Si, Ti interstitial defect (Ti_i), charge +2, spin 1, about C3v symmetry, nucleus: Si with 4 Si at 2.34 to 2.47 Å and 1 Ti at 2.48 Å, 2.48 Å from the atom with the most spin, mean of 3 alike; HSE; atomic spin population (Voronoi partitioning) 0.019 electrons; s-projected spin magnetization within the atom's PAW sphere -0.004 electrons; spin-up minus spin-down p occupation in the atom's PAW sphere -0.014 electrons; d contribution to the site's PAW-sphere spin magnetisation 0.012 electrons
4H-SiC (P63mc), O on C's site next to interstitial O, 4H polytype, charge +1, spin 1/2, on the hexagonal site of C, about Cs symmetry, nucleus: Si with 3 C at 1.87 to 1.89 Å, with the most spin; HSE (remark: this charge is never the stable one); atomic spin population (Voronoi partitioning) 0.470 electrons; s-projected spin magnetization within the atom's PAW sphere 0.054 electrons; spin-up minus spin-down p occupation in the atom's PAW sphere 0.183 electrons; d contribution to the site's PAW-sphere spin magnetisation 0.004 electrons
alpha-quartz O2Si (P3221, trigonal), H–F complex (H_i–F_i), charge +1, spin 1/2, about C1 symmetry, nucleus: Si with 4 O at 1.59 to 1.69 Å, 1.69 Å from the atom with the most spin; r²SCAN on HSE06 geometries (remark: HSE06, which gave the structure, may spread the hole too far); atomic spin population (Voronoi partitioning) -0.010 electrons
monoclinic HfO2 (P21/c, monoclinic), vacancy–Y complex (VO–YHf), charge 0, spin 1/2, on the O site with 3 Hf at a mean 2.08 Å, about C1 symmetry, nucleus: Hf with 6 O at 2.03 to 2.22 Å, with the most spin; HSE; atomic spin population (Voronoi partitioning) 0.292 electrons; s-projected spin magnetization within the atom's PAW sphere 0.005 electrons; spin-up minus spin-down p occupation in the atom's PAW sphere 0.009 electrons; d contribution to the site's PAW-sphere spin magnetisation 0.112 electrons
sapphire (Al2O3), Cu interstitial defect (Cu_i), charge 0, spin 1/2, about C1 symmetry, nucleus: Cu with 6 O at 2.01 to 2.35 Å and 2 Al at 2.12 to 2.28 Å, part of the defect, 2.12 Å from the atom with the most spin; DD-PBE0 on HSE06 geometries (remark: this charge is never the stable one); atomic spin population (Voronoi partitioning) 0.234 electrons
β-Si3N4 (P63/m), Au on Si's site, charge 0, spin 1/2, about C1 symmetry, nucleus: N with 2 Si at 1.73 to 1.74 Å and 1 Au at 2.05 Å, 3.05 Å from the atom with the most spin; r²SCAN on HSE06 geometries (remark: the ground state is unsure); atomic spin population (Voronoi partitioning) 0.101 electrons
cubic diamond (C), C–C complex (C_i–C_i), charge +1, spin 1/2, about C2h symmetry, nucleus: C with 4 C at 1.41 to 1.56 Å, 3.25 Å from the atom with the most spin, mean of 2 alike; r²SCAN on HSE06 geometries; atomic spin population (Voronoi partitioning) 0.020 electrons
Ge, F–vacancy complex (F_i–V_Ge), at the measured lattice, charge -2, spin 1/2, about C1 symmetry, nucleus: Ge with 4 Ge at 2.46 to 2.49 Å, 4.26 Å from the atom with the most spin; HSE (remark: probably depends on the cell's size; sensitive to the k-mesh); atomic spin population (Voronoi partitioning) 0.034 electrons; s-projected spin magnetization within the atom's PAW sphere 0.003 electrons; spin-up minus spin-down p occupation in the atom's PAW sphere 0.017 electrons; d contribution to the site's PAW-sphere spin magnetisation 0.001 electrons
GaP, phosphorus–gallium divacancy (VP–VGa), charge -1, spin 1/2, about Cs symmetry, nucleus: Ga with 4 P at 2.36 to 2.38 Å, 3.71 Å from the atom with the most spin, mean of 2 alike; HSE (remark: this charge is never the stable one); atomic spin population (Voronoi partitioning) 0.008 electrons; s-projected spin magnetization within the atom's PAW sphere 0.002 electrons; spin-up minus spin-down p occupation in the atom's PAW sphere 0.004 electrons; d contribution to the site's PAW-sphere spin magnetisation 0.002 electrons
monoclinic O2Zr, Zr vacancy (VZr), charge -3, spin 1/2, about C1 symmetry, nucleus: Zr with 7 O at 2.04 to 2.29 Å, 2.06 Å from the atom with the most spin; HSE (remark: this charge is never the stable one); atomic spin population (Voronoi partitioning) -0.015 electrons; s-projected spin magnetization within the atom's PAW sphere -0.003 electrons; d contribution to the site's PAW-sphere spin magnetisation -0.012 electrons; f component of the site's PAW-sphere spin magnetisation 0.001 electrons